crystal  space group  system  method  remark  result
a Si dangling bond (backed by two Ge and one Si) near the interface of HfO2/SiO2 on Si0.75Ge0.25(001) strained to Si  -  0.6 Å into the Si0.75Ge0.25 from interface 4, the lower (001) face of Si0.75Ge0.25 against SiO2, total charge 0, reaction: Si-H + H′2 → Si-H′ + HH′  HISS  one path at one site in one model; the same calculation in HSE06 missed its lab check  E$_{FS}$ − E$_{IS}$ 0.00 eV
CH$_3$C(C)CHC(C)CH$_3$* → CH$_3$C(C)CH* + CH$_3$CC* on CN/Ru(0001) (CN precoverage = 2.0 nm⁻²)  -  surface cell area 1.02 nm²  optB88-vdW//rev-vdW-DF2  the same calculation in rev-vdW-DF2 missed its lab check on clean surfaces' barriers  intrinsic activation energy of the surface step, from the adsorbed reactant 1.54 eV; reverse activation barrier from the separately adsorbed products 0.94 eV; difference in gas-referenced transition-state energy between the covered and clean surfaces (covered − clean) 0.00 eV
InGaZnO$_4$ quenched into the amorphous state at 270 K ps⁻¹  -  O atom (bonded to 2 In, 1 Ga and 1 Zn; 2.69 Å from the defect) at an O vacancy holding one H (charge -1; as H on metal; the missing O was bonded to 2 In and 1 Ga; nearest metals Ga at 1.6 Å, In at 2.1 Å, In at 2.7 Å, Ga at 3.5 Å and Ga at 3.6 Å)  HSE06 on r2SCAN geometries  such values missed their lab check; a learned potential made the glass; it may ionize in a larger cell; metals trap two of the electrons, and in HSE06 such forms are almost never as stable as charge +1  ¹⁷O C_Q 4.06 MHz
a single Ir adatom on hydroxylated monoclinic HfO2(-111), with 2.3 terminal OH and 2.3 bridging OH per nm²  -  including any reaction with the surface  r2SCAN+rVV10  this method missed its lab check; it reacts with the surface, and a lower structure may well be missing  adsorption energy relative to the isolated gas-phase atom (positive = exothermic) 3.56 eV
Rh  Fm-3m  phosphorus in an interstitial position, minimum-energy position, CN = 6 (P–Rh), via dissociation of PH$_3$ into dissolved P and free H$_2$  r2SCAN+rVV10 on rescaled r2SCAN geometries  not checked against measurements  solution energy E$_{sol}$ excluding zero-point energy 0.70 eV; energy of solution corrected for zero-point vibrations using r2SCAN frequencies 0.55 eV
pristine Mo(110)  -  bis(acetylacetonato)dioxomolybdenum adsorbed on a full inhibitor layer of bis(dimethylamino)dimethylsilane (bound by SiMe2(NMe2)2 → SiC6H17N2* + ½ H2; 2.0 per nm²), less one molecule per cell,, 1.54 nm² supercell  optB88-vdW//r2SCAN+rVV10  not checked against measurements  adsorption energy for molecular (undissociated) adsorption, negative if favourable -5.42 eV
an isolated pair of neutral Ti and Pd atoms  -  lowest electronic state found  scalar-relativistic r2SCAN  -  E$_{HOMO}$ at R = 0.6 Å -3.39 eV; E$_{HOMO}$ at R = 0.7 Å -3.76 eV; E$_{HOMO}$ at R = 0.8 Å -3.85 eV; E$_{HOMO}$ at R = 0.9 Å -4.01 eV; E$_{HOMO}$ at R = 1 Å -4.09 eV; E$_{HOMO}$ at R = 1.1 Å -2.88 eV
carbon-doped oxide (SiCOH) with two CH3 for every three Si (amorphous Si$_{27}$C$_{18}$O$_{45}$H$_{54}$ model)  -  one HF molecule, diffusion bottleneck in a single cell, its center 2.19 Å from the closest atom of the guest-free glass, closest contact d(H···H) = 1.87 Å  transition-state theory on r2SCAN+rVV10  not checked against measurements; the glass is a bond-switching model; may hold only below about 10^3 Pa; a lower path may be missing; uncertain by an order of magnitude or more; a real film may be far more permeable  log10 of that cell's dilute-gas permeability in mol/(m s Pa) at 25 °C -10.0
bixbyite In$_2$O$_3$  -  oxygen-site chlorine  HSE06  a further charge may be stable; this method missed its lab check  highest stable defect charge state 1 e; lowest stable defect charge state 0.00 e
splitting of SiF$_3$CH$_3$* into CH$_3$* and SiF$_3$* on the Mo$_3$Si(110) surface with silicon as the outermost layer  -  -  RPBE//rev-vdW-DF2  not checked against measurements  energy change of the surface reaction, each species adsorbed on its own -0.08 eV
Bi-doped SnO$_2$ (P42/mnm, 4.17% of Sn sites substituted, 1.1×10²¹ cm⁻³)  -  without spin-orbit coupling, periodic arrangement of neutral dopant atoms, undoped bulk r2SCAN cell dimensions  LAK on r2SCAN geometries  not checked against measurements; its carriers are neither clearly free nor bound  doping-induced valence band edge shift (aligned at the host cores) -0.017 eV; remaining spectral weight at the top of the valence band 99 %; Bi character of the VBM 0.0 %; exchange splitting of the valence band maximum (minority minus majority spin) 0.021 eV
Σ99 (771)[1-10] symmetric tilt grain boundary in fcc Ir  -  -  PBEsol with spin–orbit coupling + Landauer transport  the same calculation in r2SCAN missed its lab check; may not be converged  RA 0.454 fΩ m²; mean reflection coefficient for electrons 46.6 %; areal Landauer conductance 1.027 ×10¹⁵ S/m²
an O vacancy in a stack of amorphous ZrO2 between TiN(001) electrodes  -  4.1 Å from the electrode's outer plane at interface 1, in the amorphous ZrO2, at a site bonded to 4 Zr, 8.6×10¹³ per cm²  HSE06  one site in one model; includes another atom's leaving its site; the defect moves or rebonds away from this site  number of electrons transferred from the defect to the electrode (Bader) 1.15; nearest Zr-Zr distance spanning the vacancy 3.55 angstrom
reaction CH2C* → CH2* + C* on Si-terminated ZrSi2(021) (axes c < a < b)  -  -  rev-vdW-DF2  -  d$_{TS}$(C–C) of the breaking bond 2.11 angstrom; ν‡ (magnitude of the imaginary frequency, fixed slab) 433 cm⁻¹; Bader charge on the adsorbate in the transition state (net) -2.52 e; zero-point energy correction to the forward activation energy -0.07 eV
the reaction SiCl3I* → SiCl2I* + Cl* on Si-terminated HfSi(210) (axes b < c < a)  -  -  harmonic transition-state theory on RPBE//rev-vdW-DF2  it probably has a faster way to split; no saddle was found on the path  log₁₀(k_−1/s⁻¹), reverse step, per site with θ = 1 for each reacting adsorbate, T = 300 °C 2.6; log10 of the fraction of gas-phase collisions with the surface that lead to reaction at 300 °C 0.0
SiFI2 adsorbed on Si-terminated NiSi2(111)  -  -  RPBE//rev-vdW-DF2  the same calculation in rev-vdW-DF2 missed its lab check  formation energy w.r.t. HF(g) + SiH$_4$(g) + HI(g) + H$_2$(g) -2.54 eV
electron-induced heterolytic cleavage GaCl$_3$(C$_2$H$_4$) → GaCl$_2$(C$_2$H$_4$)⁺ + Cl⁻ in the gas phase  -  -  CCSD(T)//ωB97X-D3(BJ)  not checked against measurements  thermodynamic threshold (T = 0 K) 7.74 eV
monoclinic HfO2(001) on amorphous SiO2  -  O atom (bonded to 4 Hf at 2.07 to 2.79 Å; 1.9 Å from the defect's centre; 2.2 Å into the monoclinic HfO2 from the interface) at an O vacancy (charge +2; 1.5 Å into the monoclinic HfO2 from the interface) in a stack  PBEsol ΔSCF on HSE06 geometries  atoms' shifts narrowly missed their lab check; one small model of the interface  ΔBE (O 1s, same atom, with defect minus without) 0.90 eV; initial-state component of the O 1s CLS vs. the same atom in the defect-free cell 1.00 eV; final-state term of ΔE$_B$(O 1s) relative to the same atom in the defect-free model -0.10 eV
bare cubic TaN(100), distorted  -  F atom (bonded to Ta of the surface; F-surface Ta 1.91 Å; one of 3 alike) of reacted hexafluorobutadiene (split into C4F2 (on N and Ta) and 4 × F (on Ta)), coverage 0.65 per nm²  r2SCAN ΔSCF on r2SCAN+rVV10 geometries  not checked against measurements; the thin slab distorts; the surface is metastable, as it has a lower form; the slab is probably too thin, so it may be 0.4 eV off; other products may be lower  F 1s XPS chemical shift from F in the 1.31 Å F–C bond of gas-phase C$_4$F$_6$ (work function of the adsorbate-free surface added) -7.33 eV; initial-state part of the F 1s shift (relative to F bonded to C in gaseous C4F6, 1.31 Å from its heavy neighbour, after adding the adsorbate-free surface's work function) -4.11 eV; final-state (screening) part of the F 1s shift (relative to F bonded to C in gaseous C4F6, 1.31 Å from its heavy neighbour, after adding the adsorbate-free surface's work function) -3.22 eV
a-SiO$_2$ (4.1 OH/nm²)  -  surface O atom (bonded to H and Si, and to Hf of the adsorbate; 0.7 Å below the adsorbate-free surface's top heavy atom) beside the adsorbed product of the step O-H* + O-Hf(OH)3* → (O)2Hf(OH)2* + H2O (earlier: HfCl4 binds at O-H and loses Cl as HCl, then H2O replaces the grafted group's Cl with OH, releasing HCl (three times)), at a coverage of 0.69/nm²  r2SCAN+rVV10  one small patch, and a learned potential made the glass; the surface is metastable, as it has a lower form; the product may have lower forms  O–H bond length 0.97 angstrom; O–Si bond length 1.66 angstrom; oxygen–hafnium bond distance to the adsorbate 2.24 angstrom
gas-phase ion-pair formation e⁻ + InH2(iPr) → InH(iPr)⁺ + H⁻ + e⁻  -  -  PBE0-D3(BJ)//ωB97X-D3(BJ)  not checked against measurements  thermodynamic threshold (T = 0 K) 8.29 eV
antipolar Pbca phase of ZrO$_2$ with La substituted on 12.5% of the cation sites and 3.12% of the O sites vacant for charge compensation  -  unstressed, disorder represented by a single Zr$_{28}$La$_4$O$_{62}$ quasirandom cell  PBEsol  not checked against measurements; the polar phase is strongly distorted  energy relative to the polar orthorhombic Pca2_1 phase 3.1 meV per formula unit
antipolar orthorhombic (Pbca) HfO2 with Ca on 3.12% of the cation sites and compensating vacancies on 1.56% of the O sites  -  clamped to the polar phase's (111) plane at +2% biaxial strain, in its own lowest orientation, one quasi-random Hf31CaO63 cell  r2SCAN+rVV10  -  mean net Bader charge of Ca 1.59 e; mean net Bader charge of Hf 2.73 e; mean net Bader charge of O -1.37 e
beta-Si$_3$N$_4$ (0001) (clean surface)  -  surface N atom (bonded to 2 Si, and to Al of the adsorbate; 0.4 Å below the adsorbate-free surface's top heavy atom; one of 3 alike) beside reacted AlMe2Cl (split into Al (on N), 2 × CH3 (on Si) and Cl (on Si)), at a coverage of 0.67/nm²  r2SCAN+rVV10  the surface is metastable, as it has a lower form; other products may be lower  min. N-Si bond distance 1.73 angstrom; max. N-Si bond distance 1.74 angstrom; nitrogen–aluminum bond distance to the adsorbate 1.87 angstrom